crystal & theory & remark & result \\
\hline
I4/mmm ZrH$_{2}$(101)/Fm$\bar{3}$m YN(100) & r2SCAN+rVV10 with HSE06 band edges & this method failed a lab check: a barrier's change between two metals on one substrate & electron barrier height -0.27 eV; hole barrier height 1.33 eV \\
Ir(111) on LiYF$_{4}$(112) (scheelite type) & r2SCAN+rVV10 with HSE06 band edges & - & electron barrier height 4.87 eV \\
Pnma Ni2Ge(001) on Pca21 ZrO2(210) & r2SCAN+rVV10 with HSE06 band edges & this method failed a lab check: a barrier's change between two metals on one substrate & electron barrier height 1.77 eV; hole barrier height 3.73 eV \\
NbB/AlAs(110) & r2SCAN with HSE06 band edges & this method failed its lab check & electron barrier height 0.86 eV; hole barrier height 1.13 eV \\